r²SCAN gives cubic YOH [F-43m, #216] (lattice fixed to that of LaOH) a directional harmonic mean hole mass ⟨1/m_h*⟩⁻¹ of 1.704 m0.
HSE gives rhombohedral BaIn2SnO6 [R-3, #148] (remark: doubtful: it includes the strain energy of another functional's geometry) an E_form of -1.95 eV/atom.
DFT-LDA predicts that tetragonal Mn2SnAl [P4/mmm, #123] has a magnetic moment of 1.24 Bohr magnetons per atom.
r²SCAN predicts that hexagonal Ni6ZnIn [P-6m2, #187] (FM ordering) has a magnetic moment of 0.30 Bohr magnetons per atom.
r²SCAN gives monoclinic MgCu2In2S5 [Cm, #8] (remark: doubtful: the gap is so narrow that the bands may be crossed or inverted) a calculated bandgap energy of 0.13 eV.
DFT-LDA predicts that triclinic C16H11IO [P1, #1] has a directional harmonic mean hole mass ⟨1/m_h*⟩⁻¹ of 2.525 m0.
vdW-DF-cx gives rhombohedral LaHgSbS [R-3m, #166] ((0001) in-plane biaxial strain of -2.4%) a calculated bandgap energy of 0.00 eV.
GLLB-SC predicts that monoclinic BeCdHgSe3 [Cm, #8] has a calculated bandgap energy of 1.35 eV.